Simulation summary

Formula	Symmetry	Theory	V/N [Å³/atom]
Ba2PbTi3O9	Cmm2, #35	GGA-PBEsol	13